NaLi3N4H8 [I-4, #82] by GW (G0W0@r2SCAN) → theoretical least direct gap 6.07 eV, quasiparticle weight at valence top 0.79, quasiparticle weight at conduction bottom 0.85
Pr2CN3Br [Cmmm, #65] by r2SCAN (remark: 4f levels left out) → theoretical least direct gap 2.50 eV
C24H28LiN8S4Sm [I-4, #82] by HSE06 (remark: 4f levels left out) → theoretical least direct gap 3.34 eV
BeCuCsS2 [Cmme, #67] by r2SCAN → theoretical least direct gap 2.00 eV